At the DFT-PBEsol level, GaScRbF₇ (space group No. 38) shows an E_form of -3.20 eV per atom. According to DFT (r2SCAN), a sheet of CoCl3 (space group R-3) (1 layer) (remark: doubtful: it includes the strain energy of another functional's geometry) has an E_form of -0.87 eV per atom. According to SevenNet-0+D3(BJ) (machine-learned potential), CdPbHg6Se8 (space group Pm) has an E_form of -0.24 eV per atom. At the MACE-MPA-0 (machine-learned potential) level, Cr₃Ti₅N₈ (space group No. 99) shows an E_form of -1.27 eV per atom. According to DFT (LDA), Ga₃AlAu₄Zr₄ (space group No. 215) (remark: doubtful: it includes the strain energy of another functional's geometry) has an E_form of -0.63 eV per atom. According to DFT-PBEsol, CaCs₂Cl₂IBr (space group No. 63) has an E_form of -2.12 eV per atom. According to MACE-MPA-0 (machine-learned potential), Sn₂AuNi₂Sb₂ (space group No. 166) has an E_form of -0.17 eV per atom. According to DFT (r2SCAN), Pb₂NaK₂Cl₈ (space group No. 2) has an E_form of -1.60 eV per atom. According to DFT (r2SCAN), InCuSrSe₃ (space group No. 11) has an E_form of -1.11 eV per atom. At the DFT (r2SCAN) level, Sn₂GeSi (space group No. 6) shows an E_form of 0.13 eV per atom. At the DFT-PBEsol level, SnRh₂ (space group No. 62) shows an E_form of -0.38 eV per atom. According to SevenNet-0 (machine-learned potential), Cr2AlInSe6 (space group Cm) (remark: doubtful: it includes the strain energy of another functional's geometry) has an E_form of -0.59 eV per atom. According to MACE-MPA-0 (machine-learned potential), MgZn4O5 (space group R3m) has an E_form of -1.80 eV per atom. At the r²SCAN+SOC level, BaRh2Zn (space group R-3m) shows an E_form of -0.35 eV per atom. At the PET-OMat-S (machine-learned potential) level, Zr6PdIn (space group I4/mmm) shows an E_form of -0.22 eV per atom. According to PET-OMAD-S (machine-learned potential), PbClBr (space group No. 62) has an E_form of -1.11 eV per atom. At the PET-OMat-S (machine-learned potential) level, Ge₆Si₅C (space group No. 8) shows an E_form of 0.21 eV per atom. At the hybrid DFT (HSE06) level, PtNbGe (space group No. 62) shows an E_form of -0.69 eV per atom. At the hybrid DFT (HSE06) level, RhIrLa₂Mg₄ (space group No. 38) (remark: doubtful: it includes the strain energy of another functional's geometry) shows an E_form of -0.54 eV per atom. At the hybrid DFT (HSE06) level, Al₄Pd₃Ca₂Ge (space group No. 115) shows an E_form of -0.75 eV per atom. At the hybrid DFT (HSE06) level, Nb4W2C5 (space group C2) shows an E_form of -0.47 eV per atom. At the OFR2 level, MgYbGe (space group No. 62) (remark: doubtful: it includes the strain energy of another functional's geometry) shows an E_form of -0.69 eV per atom. At the BEEF-vdW level, Al₈PtIrFe₆ (space group No. 139) (remark: doubtful: it includes the strain energy of another functional's geometry) shows an E_form of -0.50 eV per atom. According to MS0, Ga₄AlSb₃Se₃ (space group No. 25) (remark: doubtful: it includes the strain energy of another functional's geometry) has an E_form of -0.32 eV per atom.